Relaxed structures from a DFT study of interstitial H in amorphous In-Ga-Sn oxide (In:Ga:Sn = 4:1:1)

They can include metastable forms and reference structures, such as a clean host or a free molecule. Learned potentials proposed many of the starting structures, and made any amorphous part.

A periodic cell (Ga10HIn40O95Sn10, charge +1), relaxed in r2SCAN:
156
Lattice="12.6708 0 0 0 12.6708 0 0 0 12.6708" pbc="T T T"
O 2.902 1.586 0.147
In 1.778 10.494 0.139
O 10.551 10.484 0.078
In 12.535 4.188 0.223
O 7.95 6.002 0.162
In 0.55 7.521 0.204
Ga 3.465 3.344 0.337
In 9.903 7.027 0.294
O 7.695 1.286 0.432
O 5.258 6.236 0.392
In 9.518 2.476 0.601
O 7.523 10.736 0.719
O 4.894 12.463 0.738
Sn 6.478 4.545 0.757
Ga 1.246 1.332 1.046
In 5.339 10.393 1.004
O 5.068 3.108 1.233
O 1.982 3.955 1.211
O 1.246 12.177 1.249
O 2.778 7.104 1.386
O 0.477 9.251 1.542
O 10.269 0.813 1.578
O 11.158 3.428 1.601
O 8.137 3.715 1.597
O 0.112 5.905 1.566
O 6.482 8.219 1.571
O 3.338 10.025 1.715
In 8.469 12.416 1.703
O 9.949 8.068 2.047
In 11.156 10.074 2.086
In 5.346 1.105 2.242
Sn 2.003 5.541 2.49
In 5.058 6.922 2.46
In 7.791 9.496 2.649
O 0.782 1.638 2.83
O 6.38 5.161 2.875
In 2.122 8.73 2.875
O 9.322 10.893 2.896
O 6.013 10.637 2.97
O 7.142 0.534 3.09
In 11.524 4.755 3.115
Ga 8.108 4.573 3.223
O 3.885 5.246 3.173
In 11.238 1.168 3.356
In 1.475 12.248 3.383
O 3.716 0.072 3.458
O 12.015 11.834 3.524
O 9.578 5.521 3.661
O 0.873 4.592 3.863
O 4.319 8.283 3.875
O 1.81 7.001 3.958
In 4.287 10.604 4.01
O 5.561 2.275 4.071
Ga 4.941 4.016 4.05
O 11.804 6.573 4.141
Sn 10.073 7.569 4.078
O 11.207 9.239 4.056
O 8.112 8.16 4.182
O 2.11 10.389 4.299
Ga 7.607 1.611 4.471
O 11.56 2.972 4.506
O 9.479 0.971 4.604
O 8.185 3.372 4.59
In 1.153 2.781 4.806
O 3.28 3.187 5.039
In 10.957 10.914 5.201
O 1.665 0.715 5.258
In 3.939 1.172 5.266
Sn 0.574 6.22 5.424
H 5.933 11.975 5.522
In 9.97 3.739 5.731
O 5.451 4.748 5.715
In 4.756 7.785 5.83
O 4.992 11.896 5.767
O 6.099 9.498 5.932
O 9.821 7.602 6.103
O 11.521 0.125 6.231
In 7.923 8.533 6.236
O 7.451 1.05 6.252
O 1.529 4.721 6.41
In 1.517 9.899 6.367
O 11.575 5.099 6.506
O 3.534 9.467 6.479
O 9.254 11.185 6.54
Sn 9.495 0.569 6.592
O 1.086 7.739 6.59
O 12.179 10.066 6.645
In 3.6 4.543 6.741
Ga 0.55 0.422 6.795
O 8.649 4.926 6.885
Ga 6.859 5.17 6.892
O 6.529 7.011 6.884
O 4.386 1.546 7.297
O 10.152 2.359 7.279
O 3.79 6.635 7.318
O 1.016 2.147 7.353
Sn 5.052 10.431 7.395
In 10.122 6.243 7.643
O 1.52 11.787 7.636
In 6.284 0.874 7.971
In 0.15 4.017 7.95
O 8.612 8.982 8.14
O 6.663 11.479 8.146
In 2.106 7.436 8.399
In 11.881 9.297 8.498
O 9.033 0.312 8.608
O 6.093 4.921 8.575
Sn 8.713 10.965 8.614
In 2.832 1.891 8.686
O 3.499 3.964 8.74
O 11.514 7.335 8.742
O 5.334 8.962 8.806
O 1.399 9.369 8.804
In 5.334 6.866 8.944
O 3.981 11.293 8.885
O 1.042 5.734 8.975
In 10.226 2.215 9.345
O 11.205 4.174 9.267
O 6.965 2.099 9.442
O 10.546 10.518 9.46
Sn 2.033 11.207 9.583
O 9.246 6.212 9.68
O 1.241 3.144 9.876
O 1.946 0.542 10.043
In 5.427 3.516 9.989
In 8.278 8.068 9.953
O 11.678 0.895 10.071
O 3.427 6.699 10.097
O 4.26 1.807 10.305
Sn 2.313 4.862 10.275
O 7.768 10.185 10.332
In 5.562 10.386 10.34
In 11.675 6.022 10.369
O 6.578 7.073 10.62
Ga 0.563 1.618 10.672
O 5.901 12.344 10.907
O 0.546 11.049 11.015
In 7.642 0.929 11.083
O 9.245 2.687 11.126
In 8.633 4.771 11.051
In 11.22 11.703 11.104
O 9.164 12.181 11.345
O 3.268 11.215 11.379
O 6.75 3.953 11.543
O 3.794 4.304 11.486
Sn 4.117 0.354 11.643
O 0.86 5.523 11.593
O 11.508 7.647 11.755
O 1.997 8.595 11.834
O 5.263 9.04 12.004
Ga 8.753 10.408 12.037
O 10.565 5.11 12.063
In 3.729 7.512 12.08
O 8.54 8.434 12.052
O 0.193 2.109 12.409
Ga 6.779 7.544 12.481

A periodic cell (Ga10HIn40O95Sn10, charge +1), relaxed in HSE06:
156
Lattice="12.6708 0 0 0 12.6708 0 0 0 12.6708" pbc="T T T"
O 10.557 10.474 0.059
O 2.919 1.585 0.167
In 12.59 4.209 0.227
O 7.949 6.009 0.157
In 0.517 7.552 0.203
In 1.769 10.512 0.154
Ga 3.476 3.346 0.329
In 9.899 7.026 0.267
O 7.743 1.302 0.37
O 5.271 6.237 0.4
In 9.527 2.512 0.577
Sn 6.48 4.553 0.75
O 7.504 10.748 0.687
O 4.914 12.491 0.753
Ga 1.259 1.321 1.045
In 5.336 10.421 0.987
O 5.079 3.119 1.223
O 2.014 3.996 1.209
O 1.245 12.175 1.28
O 2.867 7.122 1.435
O 11.16 3.511 1.546
O 10.253 0.88 1.604
O 8.135 3.728 1.573
O 0.165 5.94 1.554
O 6.474 8.23 1.576
O 0.476 9.261 1.556
In 8.471 12.442 1.64
O 3.345 10.063 1.758
O 10.028 8.023 2.029
In 11.118 10.027 2.069
In 5.336 1.121 2.265
Sn 2.027 5.566 2.494
In 5.048 6.928 2.464
In 7.752 9.542 2.653
O 0.785 1.641 2.822
O 9.304 10.901 2.793
O 6.38 5.149 2.881
In 2.126 8.737 2.871
O 7.171 0.588 3.039
O 5.998 10.673 2.955
In 11.519 4.774 3.104
Ga 8.114 4.563 3.208
O 3.889 5.259 3.221
In 11.222 1.153 3.376
In 1.456 12.253 3.408
O 3.696 0.091 3.472
O 9.572 5.538 3.619
O 12.017 11.858 3.582
O 0.868 4.608 3.836
O 1.79 7.017 3.946
O 4.326 8.292 3.891
In 4.255 10.628 3.944
O 5.54 2.265 4.076
Ga 4.955 4.015 4.064
Sn 10.06 7.568 4.066
O 11.136 9.267 4.057
O 11.789 6.571 4.159
O 8.128 8.213 4.162
O 2.113 10.389 4.319
Ga 7.654 1.583 4.468
O 11.554 2.975 4.478
O 9.503 0.934 4.641
O 8.237 3.342 4.552
In 1.161 2.783 4.727
O 3.263 3.174 5.051
In 10.994 10.914 5.247
O 1.643 0.744 5.265
In 3.927 1.173 5.28
Sn 0.573 6.223 5.413
H 5.873 11.907 5.521
In 9.98 3.715 5.743
O 5.451 4.677 5.757
In 4.74 7.796 5.841
O 4.934 11.843 5.759
O 6.087 9.483 5.959
O 9.773 7.55 6.082
O 7.467 1.039 6.247
In 7.899 8.497 6.227
O 11.528 0.1 6.314
O 1.523 4.73 6.385
In 1.523 9.891 6.379
O 11.569 5.077 6.505
O 9.27 11.182 6.546
Sn 9.504 0.551 6.624
O 1.095 7.723 6.584
O 3.507 9.404 6.583
O 12.191 10.006 6.649
In 3.582 4.542 6.737
Ga 0.566 0.437 6.822
O 8.641 4.898 6.877
Ga 6.852 5.153 6.915
O 6.51 6.985 6.852
O 4.378 1.487 7.308
O 10.13 2.345 7.297
O 3.799 6.618 7.324
O 1.025 2.14 7.416
Sn 5.037 10.41 7.411
In 10.113 6.22 7.63
O 1.512 11.759 7.635
In 6.293 0.861 7.945
In 0.179 4.031 7.939
O 8.585 8.972 8.125
O 6.644 11.472 8.135
In 2.126 7.445 8.381
In 11.89 9.267 8.509
O 9.016 0.28 8.616
O 6.102 4.931 8.609
Sn 8.711 10.941 8.593
In 2.843 1.897 8.702
O 3.509 3.956 8.731
O 11.493 7.312 8.737
O 5.373 8.949 8.81
O 1.383 9.35 8.845
O 3.969 11.232 8.923
O 1.082 5.737 8.954
In 5.326 6.86 8.959
O 11.24 4.181 9.252
O 6.929 2.063 9.443
In 10.264 2.246 9.354
O 10.552 10.504 9.43
O 9.196 6.208 9.642
Sn 2.023 11.207 9.591
O 1.259 3.16 9.895
In 8.258 8.065 9.94
O 1.921 0.542 10.008
In 5.431 3.503 9.997
O 11.668 0.914 10.112
O 3.428 6.712 10.113
O 4.251 1.806 10.334
Sn 2.322 4.87 10.267
O 7.782 10.182 10.315
In 5.585 10.372 10.336
In 11.68 6.018 10.363
O 6.557 7.112 10.634
Ga 0.571 1.631 10.671
O 5.899 12.319 10.927
In 7.66 0.899 11.046
In 8.624 4.788 11.039
O 0.543 11.055 11.018
O 9.249 2.717 11.097
In 11.214 11.684 11.074
O 9.175 12.166 11.347
O 3.228 11.261 11.41
O 6.746 3.986 11.533
O 3.789 4.301 11.475
O 0.855 5.528 11.567
Sn 4.136 0.354 11.661
O 11.509 7.649 11.736
O 2.006 8.599 11.906
O 10.549 5.143 12.022
O 8.539 8.431 12.038
O 5.232 9.069 12.011
Ga 8.756 10.399 12.032
In 3.738 7.52 12.093
O 0.234 2.13 12.414
Ga 6.787 7.543 12.495

A periodic cell (Ga10HIn40O95Sn10, charge +1), relaxed in r2SCAN:
156
Lattice="12.6708 0 0 0 12.6708 0 0 0 12.6708" pbc="T T T"
O 2.904 1.59 0.123
O 7.937 5.981 0.123
O 10.598 10.417 0.06
In 1.798 10.49 0.142
In 12.562 4.197 0.219
In 0.549 7.553 0.237
O 7.751 1.297 0.322
Ga 3.457 3.35 0.332
In 9.893 7 0.292
O 5.259 6.231 0.366
In 9.535 2.494 0.539
Sn 6.471 4.53 0.71
O 7.534 10.727 0.669
O 4.947 12.486 0.708
In 5.33 10.399 0.996
Ga 1.264 1.316 1.055
O 5.065 3.106 1.215
O 1.983 3.97 1.212
O 1.279 12.168 1.276
O 2.786 7.109 1.374
O 8.134 3.703 1.537
O 6.505 8.206 1.546
O 10.29 0.845 1.551
O 11.148 3.465 1.564
O 0.11 5.918 1.562
O 0.517 9.26 1.594
O 3.35 9.973 1.576
In 8.49 12.43 1.613
O 9.926 8.072 2.036
In 11.189 10.062 2.087
In 5.342 1.097 2.255
In 5.098 6.908 2.445
Sn 2.011 5.569 2.486
In 7.837 9.506 2.575
O 0.799 1.63 2.829
O 6.386 5.132 2.844
O 9.352 10.924 2.818
In 2.263 8.766 2.899
O 6.061 10.652 2.925
O 7.196 0.585 3.004
In 11.508 4.782 3.091
Ga 8.117 4.546 3.172
O 3.894 5.253 3.166
In 11.235 1.149 3.348
In 1.532 12.216 3.4
O 3.762 0.057 3.453
O 9.556 5.546 3.605
O 12.058 11.837 3.552
O 0.855 4.62 3.84
O 4.338 8.283 3.846
Ga 4.944 3.987 4.012
O 1.822 7.025 3.963
O 5.579 2.252 4.078
O 11.78 6.588 4.145
Sn 10.041 7.58 4.074
O 11.151 9.262 4.069
O 8.082 8.211 4.157
In 4.553 10.713 4.242
O 2.278 10.4 4.355
Ga 7.626 1.582 4.452
O 11.555 2.97 4.474
O 8.244 3.337 4.523
O 9.496 0.916 4.626
In 1.145 2.783 4.724
O 3.266 3.16 4.961
In 10.946 10.954 5.202
O 1.631 0.732 5.263
In 3.881 1.128 5.279
Sn 0.571 6.226 5.405
In 9.977 3.73 5.714
O 5.448 4.718 5.683
In 4.664 7.711 5.798
O 5.934 9.508 5.838
O 4.703 11.931 6.024
O 9.743 7.603 6.084
In 7.836 8.572 6.19
O 11.512 0.145 6.294
O 7.488 1.169 6.281
In 1.527 9.921 6.345
O 1.531 4.696 6.371
O 11.563 5.097 6.495
O 9.239 11.213 6.548
Sn 9.49 0.59 6.631
O 1.009 7.743 6.597
O 12.194 10.102 6.617
In 3.607 4.437 6.713
Ga 0.554 0.432 6.823
Ga 6.845 5.181 6.84
O 6.49 7.02 6.828
O 3.421 9.207 6.773
O 8.63 4.907 6.853
O 4.329 1.764 7.267
O 10.104 2.391 7.312
O 3.796 6.52 7.299
O 1.007 2.138 7.433
Sn 4.96 10.399 7.393
In 10.096 6.251 7.604
In 6.053 0.674 7.681
O 1.534 11.793 7.655
In 0.189 4.062 7.93
O 8.544 8.992 8.09
O 6.648 11.417 8.146
In 2.175 7.493 8.329
In 11.9 9.278 8.449
O 6.138 4.909 8.555
Sn 8.717 10.957 8.595
O 9.037 0.314 8.668
In 2.807 1.927 8.725
H 7.572 2.453 8.74
O 11.448 7.344 8.74
O 3.484 4.006 8.758
O 5.4 8.955 8.798
O 1.366 9.372 8.845
O 1.057 5.791 8.95
In 5.34 6.862 8.916
O 3.99 11.283 8.933
O 6.844 2.024 9.213
O 11.272 4.185 9.274
In 10.403 2.229 9.355
O 10.559 10.495 9.423
O 9.219 6.198 9.623
Sn 2.044 11.198 9.602
O 1.268 3.161 9.929
In 8.271 8.062 9.911
In 5.336 3.594 9.978
O 2.008 0.541 10.09
O 11.759 0.861 10.086
O 3.449 6.732 10.085
O 4.319 1.813 10.277
Sn 2.299 4.925 10.272
O 7.808 10.186 10.326
In 5.607 10.398 10.321
In 11.686 6.047 10.361
O 6.592 7.036 10.591
Ga 0.624 1.611 10.719
O 5.943 12.38 10.852
In 7.723 0.854 10.99
O 9.184 2.662 10.989
In 8.609 4.787 11.008
O 0.582 11.075 11.048
In 11.253 11.651 11.087
O 3.305 11.219 11.397
O 9.23 12.146 11.385
O 6.737 3.916 11.48
O 3.775 4.321 11.482
Sn 4.146 0.364 11.624
O 0.85 5.547 11.589
O 11.505 7.631 11.779
O 1.972 8.593 11.809
O 10.538 5.087 12.016
O 8.548 8.401 12.018
O 5.301 9.037 11.975
Ga 8.799 10.357 12.031
In 3.725 7.557 12.078
O 0.195 2.103 12.436
Ga 6.772 7.54 12.447

A periodic cell (Ga10HIn40O95Sn10, charge +1), relaxed in HSE06:
156
Lattice="12.6708 0 0 0 12.6708 0 0 0 12.6708" pbc="T T T"
O 10.594 10.407 0.041
O 2.925 1.584 0.137
O 7.923 5.992 0.118
In 1.79 10.498 0.145
In 12.638 4.202 0.235
In 0.503 7.579 0.235
O 7.796 1.308 0.282
Ga 3.475 3.345 0.326
In 9.876 6.992 0.265
O 5.268 6.231 0.37
In 9.542 2.532 0.526
Sn 6.472 4.541 0.709
O 7.508 10.742 0.655
O 4.968 12.509 0.719
Ga 1.282 1.293 1.048
In 5.308 10.419 0.99
O 5.08 3.113 1.206
O 2.022 4.004 1.21
O 1.275 12.157 1.297
O 2.883 7.12 1.421
O 11.155 3.549 1.506
O 8.134 3.721 1.52
O 10.271 0.911 1.586
O 0.169 5.944 1.552
O 6.49 8.219 1.553
O 0.506 9.261 1.596
O 3.336 9.997 1.58
In 8.495 12.455 1.575
O 10.015 8.018 2.017
In 11.148 10 2.064
In 5.335 1.095 2.285
In 5.081 6.91 2.444
Sn 2.037 5.591 2.489
In 7.776 9.558 2.592
O 9.335 10.919 2.728
O 0.814 1.63 2.814
O 6.387 5.129 2.849
In 2.27 8.775 2.888
O 6.013 10.673 2.926
O 7.213 0.611 2.982
In 11.509 4.795 3.083
Ga 8.122 4.543 3.164
O 3.897 5.255 3.211
In 11.225 1.132 3.373
In 1.521 12.22 3.415
O 3.748 0.067 3.475
O 9.556 5.557 3.569
O 12.064 11.864 3.613
O 0.86 4.631 3.818
O 1.802 7.042 3.941
O 4.341 8.277 3.864
Ga 4.953 3.985 4.035
O 5.565 2.247 4.079
Sn 10.034 7.576 4.058
O 8.105 8.257 4.137
O 11.09 9.285 4.065
O 11.768 6.579 4.165
In 4.521 10.715 4.251
O 11.554 2.972 4.448
O 2.265 10.399 4.354
Ga 7.663 1.563 4.451
O 8.285 3.317 4.496
O 9.516 0.898 4.66
In 1.161 2.783 4.657
O 3.258 3.148 4.994
In 10.988 10.946 5.244
O 1.618 0.756 5.268
In 3.872 1.123 5.302
Sn 0.58 6.236 5.388
In 9.985 3.703 5.728
O 5.446 4.67 5.723
In 4.667 7.731 5.813
O 5.943 9.503 5.855
O 4.678 11.904 6.018
O 9.706 7.558 6.061
In 7.827 8.542 6.18
O 7.502 1.147 6.273
O 11.517 0.12 6.366
O 1.526 4.721 6.354
In 1.537 9.917 6.352
O 11.55 5.072 6.496
O 1.04 7.729 6.585
O 12.208 10.037 6.622
O 9.26 11.206 6.553
Sn 9.499 0.569 6.657
In 3.586 4.464 6.712
Ga 0.567 0.449 6.841
O 8.622 4.884 6.846
O 6.48 7.003 6.803
O 3.427 9.22 6.768
Ga 6.838 5.172 6.866
O 4.331 1.695 7.292
O 10.085 2.372 7.331
O 3.801 6.535 7.308
Sn 4.962 10.399 7.397
O 1.012 2.14 7.475
In 10.088 6.234 7.589
In 6.083 0.673 7.678
O 1.521 11.77 7.651
In 0.204 4.073 7.913
O 8.525 8.982 8.078
O 6.636 11.416 8.139
In 2.172 7.487 8.329
In 11.913 9.25 8.465
O 6.133 4.925 8.584
Sn 8.718 10.934 8.581
O 9.011 0.279 8.669
In 2.818 1.934 8.738
O 3.493 4 8.745
O 11.442 7.318 8.733
H 7.571 2.447 8.764
O 5.412 8.95 8.789
O 1.086 5.78 8.934
In 5.326 6.866 8.932
O 1.368 9.357 8.865
O 3.979 11.231 8.955
O 6.841 2.012 9.22
O 11.303 4.184 9.264
In 10.42 2.259 9.364
O 10.565 10.48 9.399
O 9.167 6.197 9.58
Sn 2.039 11.203 9.6
O 1.289 3.165 9.942
In 8.252 8.06 9.902
O 1.98 0.542 10.049
In 5.332 3.59 9.988
O 11.734 0.881 10.127
O 3.442 6.734 10.101
O 4.318 1.812 10.301
Sn 2.302 4.922 10.267
O 7.814 10.18 10.31
In 5.62 10.387 10.313
In 11.674 6.032 10.36
O 6.57 7.078 10.599
Ga 0.624 1.618 10.711
O 5.947 12.365 10.86
In 7.742 0.83 10.972
O 9.179 2.683 10.965
In 8.588 4.804 10.991
O 0.577 11.073 11.037
In 11.245 11.63 11.062
O 3.273 11.264 11.413
O 9.234 12.127 11.38
O 6.727 3.948 11.477
O 3.767 4.313 11.471
Sn 4.169 0.364 11.639
O 0.835 5.536 11.563
O 11.495 7.623 11.76
O 1.969 8.581 11.865
O 10.492 5.12 11.972
O 8.538 8.402 12.01
O 5.271 9.062 11.979
Ga 8.788 10.352 12.035
In 3.727 7.563 12.09
O 0.239 2.115 12.438
Ga 6.768 7.546 12.46

A periodic cell (Ga10HIn40O95Sn10, charge -1), relaxed in r2SCAN:
156
Lattice="12.6708 0 0 0 12.6708 0 0 0 12.6708" pbc="T T T"
O 10.569 10.504 0.038
O 2.882 1.589 0.121
O 7.915 5.991 0.128
In 1.757 10.482 0.127
In 12.521 4.181 0.206
In 0.518 7.53 0.198
Ga 3.437 3.352 0.304
O 5.233 6.259 0.342
O 7.649 1.316 0.439
In 9.846 6.96 0.404
In 9.441 2.563 0.685
O 7.531 10.747 0.67
O 4.915 12.49 0.746
Sn 6.465 4.532 0.77
Ga 1.246 1.317 1.03
In 5.311 10.403 0.977
O 5.025 3.106 1.22
O 1.946 3.975 1.177
O 1.26 12.168 1.261
O 2.747 7.108 1.361
O 6.473 8.215 1.537
O 0.486 9.255 1.544
O 10.255 0.852 1.554
O 11.203 3.364 1.61
O 0.049 5.917 1.56
O 3.324 9.978 1.579
O 8.068 3.755 1.709
In 8.483 12.426 1.653
O 9.882 8.258 1.987
In 11.189 10.105 2.059
In 5.405 1.136 2.25
In 5.019 6.924 2.42
Sn 1.944 5.567 2.462
In 7.848 9.512 2.526
O 0.813 1.628 2.816
O 6.264 5.172 2.787
In 2.205 8.768 2.878
O 6.049 10.632 2.901
O 9.368 10.936 2.854
O 9.555 5.775 3.024
O 7.202 0.532 3.087
In 11.44 4.733 3.099
O 3.799 5.267 3.185
In 11.274 1.157 3.317
O 3.785 0.1 3.435
Ga 8.03 4.792 3.414
In 1.565 12.241 3.388
O 12.079 11.82 3.51
O 0.832 4.603 3.834
O 1.688 7.041 3.909
O 4.281 8.283 3.853
Ga 4.896 4.009 3.991
Sn 10.027 7.591 4.007
O 11.233 9.207 4.034
O 5.654 2.321 4.057
O 8.11 8.298 4.149
In 4.512 10.69 4.182
O 11.648 6.435 4.293
O 2.231 10.39 4.324
Ga 7.76 1.615 4.424
O 8.577 3.291 4.385
O 11.607 2.934 4.524
O 9.579 0.806 4.605
In 1.181 2.781 4.753
H 7.615 5.588 4.867
O 3.296 3.115 4.981
In 10.966 10.909 5.154
O 1.664 0.722 5.256
In 3.983 1.115 5.303
Sn 0.566 6.17 5.421
O 5.386 4.758 5.651
In 10.062 3.66 5.841
In 4.683 7.734 5.809
O 5.945 9.518 5.836
O 4.562 11.843 5.94
O 9.688 7.517 6.035
In 7.846 8.59 6.182
O 11.575 0.047 6.278
O 7.611 1.229 6.256
In 1.516 9.885 6.324
O 1.538 4.631 6.367
O 9.26 11.154 6.523
Sn 9.578 0.533 6.611
O 11.597 5.051 6.591
Ga 6.941 5.221 6.643
O 1.039 7.697 6.58
O 12.172 10.007 6.597
In 3.63 4.448 6.737
Ga 0.599 0.412 6.81
O 6.509 7.044 6.834
O 3.417 9.211 6.782
O 8.698 4.776 7.021
O 4.468 1.68 7.312
O 10.33 2.276 7.339
O 3.793 6.532 7.287
O 1.07 2.097 7.445
Sn 4.956 10.458 7.368
In 10.098 6.247 7.611
O 1.517 11.729 7.641
In 6.358 0.873 7.87
In 0.199 3.993 7.998
O 8.584 8.957 8.095
O 6.649 11.471 8.104
In 2.186 7.487 8.33
O 6.129 4.906 8.418
In 11.892 9.287 8.476
O 9.04 0.279 8.598
Sn 8.697 10.939 8.576
In 2.887 1.889 8.722
O 11.453 7.338 8.749
O 5.424 8.963 8.748
O 3.518 3.968 8.761
O 1.089 5.762 8.925
In 5.385 6.841 8.863
O 1.346 9.344 8.866
O 3.965 11.242 8.955
O 6.977 2.067 9.414
In 10.231 2.226 9.4
O 11.265 4.135 9.351
O 10.539 10.504 9.431
Sn 2.018 11.184 9.6
O 9.27 6.189 9.693
O 1.277 3.16 9.907
In 5.468 3.532 9.891
In 8.305 8.053 9.939
O 1.958 0.534 10.034
O 11.694 0.895 10.067
O 3.463 6.735 10.056
O 4.29 1.835 10.349
Sn 2.318 4.915 10.263
O 7.797 10.172 10.305
In 5.591 10.371 10.294
In 11.607 6.028 10.389
O 6.598 7.047 10.569
Ga 0.585 1.622 10.663
O 5.905 12.316 10.918
In 8.595 4.767 11.049
O 0.528 11.069 11.023
In 7.621 0.937 11.088
In 11.201 11.72 11.07
O 9.212 2.683 11.154
O 9.148 12.195 11.35
O 3.241 11.233 11.411
O 6.71 3.949 11.528
O 3.772 4.345 11.485
O 0.817 5.543 11.568
Sn 4.129 0.35 11.652
O 11.432 7.609 11.815
O 1.956 8.58 11.794
In 3.712 7.535 12.05
O 8.533 8.415 12.039
O 5.27 9.043 11.961
Ga 8.773 10.388 12.009
O 10.519 5.069 12.112
O 0.19 2.095 12.397
Ga 6.75 7.537 12.44

A periodic cell (Ga10HIn40O95Sn10, charge -1), relaxed in HSE06:
156
Lattice="12.6708 0 0 0 12.6708 0 0 0 12.6708" pbc="T T T"
O 10.569 10.481 0.023
O 2.903 1.584 0.142
O 7.935 6.002 0.121
In 1.756 10.497 0.135
In 12.567 4.207 0.204
In 0.504 7.558 0.195
Ga 3.455 3.35 0.298
O 5.256 6.257 0.34
In 9.863 7 0.319
O 7.708 1.335 0.375
O 7.501 10.752 0.65
In 9.454 2.592 0.671
Sn 6.481 4.534 0.768
O 4.941 12.508 0.755
Ga 1.256 1.31 1.027
In 5.296 10.417 0.976
O 5.051 3.101 1.189
O 1.979 4.001 1.172
O 1.252 12.168 1.276
O 2.837 7.112 1.397
O 0.11 5.947 1.538
O 6.47 8.217 1.542
O 10.236 0.91 1.597
O 11.197 3.46 1.554
O 0.483 9.258 1.553
O 3.315 10.007 1.591
In 8.478 12.448 1.59
O 8.085 3.773 1.701
O 9.955 8.155 1.987
In 11.152 10.05 2.05
In 5.365 1.135 2.28
In 5.02 6.909 2.422
Sn 1.969 5.579 2.46
In 7.798 9.541 2.544
O 9.338 10.928 2.739
O 0.808 1.626 2.807
O 6.262 5.16 2.775
In 2.223 8.765 2.867
O 6.013 10.64 2.905
O 7.211 0.573 3.037
In 11.455 4.753 3.1
O 3.801 5.249 3.207
O 9.558 5.701 3.22
In 11.268 1.131 3.342
Ga 8.001 4.742 3.442
In 1.55 12.232 3.396
O 3.753 0.082 3.455
O 12.08 11.831 3.558
O 0.834 4.611 3.814
O 1.721 7.043 3.9
O 4.302 8.269 3.864
Ga 4.857 3.985 4.031
Sn 10.024 7.576 4.021
O 11.142 9.248 4.043
O 5.561 2.286 4.057
O 8.132 8.327 4.142
O 11.707 6.5 4.242
In 4.484 10.691 4.185
O 2.222 10.377 4.324
Ga 7.817 1.533 4.432
O 8.543 3.237 4.412
O 11.592 2.932 4.496
O 9.603 0.755 4.641
In 1.169 2.775 4.696
H 7.532 5.541 4.889
O 3.25 3.102 5.027
In 11.006 10.915 5.208
O 1.637 0.73 5.253
In 3.952 1.103 5.32
Sn 0.578 6.199 5.397
O 5.36 4.693 5.696
In 10.046 3.654 5.83
In 4.678 7.751 5.822
O 5.954 9.508 5.858
O 4.547 11.82 5.94
O 9.666 7.48 6.034
In 7.831 8.543 6.177
O 7.613 1.163 6.255
In 1.537 9.89 6.332
O 11.578 0.039 6.352
O 1.525 4.679 6.353
O 11.581 5.046 6.549
O 9.288 11.154 6.542
O 1.07 7.701 6.569
O 12.201 9.975 6.607
Sn 9.583 0.518 6.652
In 3.589 4.474 6.745
Ga 6.921 5.198 6.659
Ga 0.613 0.428 6.828
O 6.486 7.022 6.824
O 3.425 9.221 6.786
O 8.689 4.769 7.013
O 4.452 1.615 7.329
O 10.282 2.279 7.344
O 3.794 6.548 7.296
Sn 4.963 10.453 7.375
O 1.072 2.115 7.457
In 10.097 6.22 7.606
O 1.518 11.722 7.64
In 6.351 0.859 7.861
In 0.214 4.022 7.965
O 8.554 8.956 8.082
O 6.641 11.467 8.104
In 2.186 7.492 8.33
O 6.127 4.915 8.455
In 11.906 9.268 8.483
O 9.031 0.252 8.618
Sn 8.696 10.922 8.562
In 2.889 1.9 8.73
O 11.458 7.321 8.723
O 5.433 8.959 8.749
O 3.519 3.962 8.753
O 1.117 5.763 8.913
In 5.375 6.841 8.874
O 1.349 9.34 8.888
O 3.959 11.199 8.973
O 11.282 4.168 9.302
O 6.947 2.039 9.414
In 10.273 2.269 9.402
O 10.545 10.489 9.408
Sn 2.017 11.196 9.601
O 9.24 6.208 9.669
O 1.275 3.175 9.905
In 5.474 3.524 9.906
In 8.275 8.059 9.921
O 1.929 0.544 9.993
O 11.679 0.913 10.105
O 3.458 6.738 10.07
Sn 2.324 4.914 10.256
O 7.806 10.177 10.292
In 5.603 10.364 10.292
O 4.281 1.835 10.368
In 11.63 6.037 10.369
O 6.577 7.088 10.578
Ga 0.586 1.635 10.659
O 5.908 12.305 10.926
In 7.649 0.916 11.048
In 8.601 4.793 11.039
O 0.53 11.075 11.017
In 11.198 11.694 11.046
O 9.231 2.725 11.125
O 3.211 11.285 11.423
O 9.163 12.184 11.365
O 6.721 3.987 11.519
O 3.766 4.337 11.471
O 0.822 5.546 11.543
Sn 4.155 0.357 11.668
O 11.464 7.638 11.765
O 1.974 8.582 11.849
O 8.528 8.423 12.02
O 5.247 9.07 11.968
Ga 8.766 10.386 12.011
O 10.531 5.125 12.056
In 3.728 7.538 12.057
O 0.229 2.12 12.398
Ga 6.758 7.531 12.454
